Calculated properties

VFeRh14 (P4/mmm), Au_Rh defect (site 4 of 5), 1/28 substitution
functional: GGA-PBEsol
density of states within about 0.4 eV of the Fermi energy: 1.213 states/eV per atom
spin polarization ratio near the Fermi energy: 2.29 %
net μ_spin per cell: 6.419 μB
largest on-site spin moment: 2.913 μB

Hf3AlC (Cmcm), N substituting for C, 1 in 6
functional: BEEF-vdW
density of states within about 0.4 eV of the Fermi energy: 0.554 states/eV per atom

FeB (P-6m2)
functional: r²SCAN
density of states within about 0.4 eV of the Fermi energy: 0.428 states/eV per atom

MoPt3 (P63/mmc)
functional: GGA-PBEsol
density of states within about 0.4 eV of the Fermi energy: 0.810 states/eV per atom
shear modulus (VRH average): 113.1 GPa
Hill-averaged Young's modulus: 301.1 GPa
C11: 473.9 GPa
C12: 227.1 GPa
C13: 194.4 GPa

MgMoRh2 (P4/mmm), In substituting for Mg, 1 in 8
functional: r²SCAN
density of states within about 0.4 eV of the Fermi energy: 0.605 states/eV per atom

La2CuAl6Si4 (R-3m)
functional: GGA-PBEsol
density of states within about 0.4 eV of the Fermi energy: 0.298 states/eV per atom

Hf2Ta4NbC7 (I4mm), B_C defect (site 7 of 7), x_B = 7.14%
functional: HSE
density of states within about 0.4 eV of the Fermi energy: 0.227 states/eV per atom

Ca2PtGe2 (C2/m), Va_Ca⁰ defect (8-fold site), 30 atoms/cell
functional: HSE
density of states within about 0.4 eV of the Fermi energy: 0.370 states/eV per atom

Sc4C2SbTe (P-6m2)
functional: DFT-LDA
density of states within about 0.4 eV of the Fermi energy: 0.340 states/eV per atom

palladium(II,IV) fluoride (PdF3) (P321)
functional: vdW-DF-cx
remark: doubtful: it relaxed to a cell whose proportions differ from the given one's by over 8%
density of states within about 0.4 eV of the Fermi energy: 0.509 states/eV per atom

γ′-Cu3Al, Au_Cu defect (site 2 of 2), 1/24 substitution
functional: GGA-PBEsol
density of states within about 0.4 eV of the Fermi energy: 0.306 states/eV per atom

Cu2InO4 (I41/a), neutral Cu vacancy, 28-atom cell
functional: GGA-PBEsol
density of states within about 0.4 eV of the Fermi energy: 0.275 states/eV per atom
net μ_spin per cell: 0.000 μB
largest on-site spin moment: 0.000 μB

Ti2TaFe (P4/mmm), neutral Ta-on-Fe antisite, 32-atom cell
functional: GGA-PBEsol
density of states within about 0.4 eV of the Fermi energy: 0.946 states/eV per atom

VNi2Al3 (P4/mmm), N_i⁰ defect, 24 atoms/cell
functional: r²SCAN
density of states within about 0.4 eV of the Fermi energy: 0.460 states/eV per atom

Pd3Te2 (Cmcm), Cd_Pd defect (9-fold site), x_Cd = 5.56%
functional: HSE
density of states within about 0.4 eV of the Fermi energy: 0.384 states/eV per atom

L12 PtCu3, Mo_Pt defect, 1/8 substitution
functional: GGA-PBEsol
density of states within about 0.4 eV of the Fermi energy: 0.541 states/eV per atom